Formula & Space group & Case & Functional & Remark & Apparent Hall density at T = 295 K based on the magnitude of the average R_H [×10²² cm⁻³] & Hall-effect mobility at 295 K per nm of carrier mean free path [cm²/Vs] \\
\hline
intermetallic Sr5Al9 & R-3m & r2SCAN structure & r2SCAN + spin-orbit coupling + Boltzmann transport with a constant mean free path & the same calculation in r2SCAN missed its lab check; so anisotropic that a polycrystal's value can lie far from the mean & 1.21 & 2.01 \\
V2CAs MAX phase & - & r2SCAN structure & r2SCAN + spin-orbit coupling + Boltzmann transport with a constant mean free path & the same calculation in r2SCAN missed its lab check & 3.89 & 1.38 \\
Ta5GeB2 & I4/mcm & r2SCAN structure & LAK + Boltzmann transport with a constant mean free path & the same calculation in r2SCAN missed its lab check & 1.38 & 2.36 \\
K3Au5In & Imma & r2SCAN structure, axes a < c < b & r2SCAN + Boltzmann transport with a constant mean free path & this method missed its lab check & 0.507 & 3.27 \\
intermetallic NiHg4 & Im-3m & r2SCAN structure & PBEsol + Boltzmann transport with a constant mean free path & the same calculation in r2SCAN missed its lab check & 0.935 & 2.70 \\
Bi2Ge3Te6 & R3m & r2SCAN structure & PBEsol + Boltzmann transport with a constant mean free path & the same calculation in r2SCAN missed its lab check; without dispersion, so weakly bound layers or chains may lie too far apart; it has a gap, or nearly one, in some functional, so may be no metal & 0.0574 & 8.10 \\
RhGa3 & Cmcm & r2SCAN structure, axes a < c < b & HSE06 + Boltzmann transport with a constant mean free path & the same calculation in r2SCAN missed its lab check & 3.37 & 1.16 \\
niobium selenide (Nb5Se4) & I4/m & r2SCAN structure & LAK + Boltzmann transport with a constant mean free path & the same calculation in r2SCAN missed its lab check & 1.74 & 1.72 \\
barium palladium phosphide (BaPd2P2) & P4/mmm & r2SCAN structure & r2SCAN + Boltzmann transport with a constant mean free path & this method missed its lab check; so anisotropic that a polycrystal's value can lie far from the mean & 3.52 & 0.798 \\
intermetallic YCd3 & Fm-3m & r2SCAN structure & HSE06 + Boltzmann transport with a constant mean free path & the same calculation in r2SCAN missed its lab check & 1.48 & 2.74 \\
intermetallic BaTl2 & P63/mmc & r2SCAN structure & r2SCAN + spin-orbit coupling + Boltzmann transport with a constant mean free path & the same calculation in r2SCAN missed its lab check; the mean Hall coefficient's sign depends on the scattering that is assumed & 0.0961 & 4.39 \\
hafnium nickel germanide (Hf3Ni4Ge4) & Immm & r2SCAN structure, axes a < b < c & LAK + Boltzmann transport with a constant mean free path & the same calculation in r2SCAN missed its lab check; so anisotropic that a polycrystal's value can lie far from the mean & 0.677 & 2.37 \\